Simulation summary

Compound & System & Theory & Remark & eff. coordination no., cation layer 1 from the higher-vacuum-level side & eff. coordination no., cation layer 2 from the higher-vacuum-level side & eff. coordination no., cation layer 3 from the higher-vacuum-level side & eff. coordination no., cation layer 4 from the higher-vacuum-level side & eff. coordination no., cation layer 5 from the higher-vacuum-level side & eff. coordination no., cation layer 6 from the higher-vacuum-level side \\
\hline
free-standing Hf$_{0.5}$Zr$_{0.5}$O$_2$ slab (parent phase: non-polar orthorhombic Pbcn, orientation: (111), cation layers: 8) & indexed with a = 4.9 Å, b = 5.7 Å, c = 5.2 Å, alternating Hf/Zr layers, no adsorbates & r2SCAN+rVV10 & not checked against measurements; it may have no barrier to the lower form; only metastable & 4.9 & 5.8 & 5.8 & 5.8 & 5.8 & 5.8 \\